First-principles data

With r2SCAN, we obtain for Tl3La(BO3)4 (R32) a field gradient Vzz (Tl) of -6.40 ×10²¹ V/m², a field gradient's asymmetry (Tl) of 0.53, a field gradient Vzz (La) of -9.01 ×10²¹ V/m², a field gradient's asymmetry (La) of 0.00, a quadrupole coupling size (La) of 44.9 MHz and a highest NQR line (La) of 9.62 MHz.
With r2SCAN, we obtain for SrAu2Zn5 (Immm) a field gradient Vzz (Sr) of 5.75 ×10²¹ V/m², a field gradient's asymmetry (Sr) of 0.38, a quadrupole coupling size (Sr) of 42.4 MHz and a highest NQR line (Sr) of 6.99 MHz.
Calculations on Y3Mg3RhAu2 (P-62m) with r2SCAN yield a field gradient Vzz (Rh) of 1.23 ×10²¹ V/m² and a field gradient's asymmetry (Rh) of 0.00.
With r2SCAN, we obtain for Ba3GeO5 (P-43m) a field gradient Vzz (Ba) of -9.81 ×10²¹ V/m², a field gradient's asymmetry (Ba) of 0.00, a quadrupole coupling size (Ba) of 56.0 MHz, a highest NQR line (Ba) of 28.0 MHz and a field gradient Vzz (Ge) of 0.00 ×10²¹ V/m².
With r2SCAN, we obtain for ZrFe4P2 (P4_2/mnm) a field gradient Vzz (P) of -0.44 ×10²¹ V/m² and a field gradient's asymmetry (P) of 0.46.
With r2SCAN, we obtain for Sc6Ag5Bi (Immm) a field gradient Vzz (Bi) of -4.94 ×10²¹ V/m², a field gradient's asymmetry (Bi) of 0.13, a quadrupole coupling size (Bi) of 50.4 MHz and a highest NQR line (Bi) of 8.39 MHz.
Calculations on KBiZnTe3 (P21/m) with r²SCAN+rVV10 yield a field gradient Vzz (K) of 0.21 ×10²¹ V/m², a field gradient's asymmetry (K) of 0.74, a quadrupole coupling size (K) of 0.313 MHz, a highest NQR line (K) of 0.170 MHz, a field gradient Vzz (Bi) of -6.65 ×10²¹ V/m² and a field gradient's asymmetry (Bi) of 0.58.
Calculations on Tl4MgU3Te8 (R-3m) with r²SCAN+rVV10 yield a field gradient Vzz (Mg) of -0.14 ×10²¹ V/m², a field gradient's asymmetry (Mg) of 0.00, a quadrupole coupling size (Mg) of 0.673 MHz and a highest NQR line (Mg) of 0.202 MHz.
With r²SCAN+rVV10, we obtain for KGe2Cl6 (C2/m) a field gradient Vzz (K) of 1.08 ×10²¹ V/m², a field gradient's asymmetry (K) of 0.36, a quadrupole coupling size (K) of 1.57 MHz, a highest NQR line (K) of 0.803 MHz, a field gradient Vzz (Ge) of -6.10 ×10²¹ V/m² and a field gradient's asymmetry (Ge) of 0.46.
With r2SCAN, we obtain for Y2Pd2O5 (P4_2/m) a field gradient Vzz (Y) of 1.48 ×10²¹ V/m² and a field gradient's asymmetry (Y) of 0.94.
Calculations on TiRhIr (P6_3/mmc) with r2SCAN yield a field gradient Vzz (Ti) of 2.94 ×10²¹ V/m², a field gradient's asymmetry (Ti) of 0.00, a quadrupole coupling size (Ti) of 17.5 MHz, a highest NQR line (Ti) of 3.76 MHz, a field gradient Vzz (Rh) of 12.4 ×10²¹ V/m² and a field gradient's asymmetry (Rh) of 0.00.
Calculations on CaYCuTeSe2 (Cmcm) with r²SCAN+rVV10 yield a field gradient Vzz (Ca) of -1.51 ×10²¹ V/m², a field gradient's asymmetry (Ca) of 0.06, a quadrupole coupling size (Ca) of 1.49 MHz, a highest NQR line (Ca) of 0.320 MHz, a field gradient Vzz (Y) of 2.40 ×10²¹ V/m² and a field gradient's asymmetry (Y) of 0.28.
Calculations on CeNCl (P4/nmm) with r2SCAN yield a field gradient Vzz (Cl) of -0.83 ×10²¹ V/m², a field gradient's asymmetry (Cl) of 0.00, a quadrupole coupling size (Cl) of 1.63 MHz and a highest NQR line (Cl) of 0.816 MHz.
With r²SCAN+rVV10, we obtain for C6H16Cl2CuN8O2S2 (P2_1/c) a field gradient Vzz (Cl) of 1.42 ×10²¹ V/m², a field gradient's asymmetry (Cl) of 0.80, a quadrupole coupling size (Cl) of 2.81 MHz and a highest NQR line (Cl) of 1.55 MHz.
With r²SCAN+U, we obtain for AgNiAlF6 (P-31c) a field gradient Vzz (Ag) of -2.48 ×10²¹ V/m², a field gradient's asymmetry (Ag) of 0.00, a field gradient Vzz (Ni) of 0.73 ×10²¹ V/m², a field gradient's asymmetry (Ni) of 0.00, a quadrupole coupling size (Ni) of 2.86 MHz and a highest NQR line (Ni) of 1.43 MHz.
Calculations on TlAlSe2 (I4/mcm) with r²SCAN+rVV10 yield a field gradient Vzz (Tl) of 0.097 ×10²¹ V/m², a field gradient's asymmetry (Tl) of 0.00, a field gradient Vzz (Al) of -0.81 ×10²¹ V/m², a field gradient's asymmetry (Al) of 0.00, a quadrupole coupling size (Al) of 2.86 MHz and a highest NQR line (Al) of 0.858 MHz.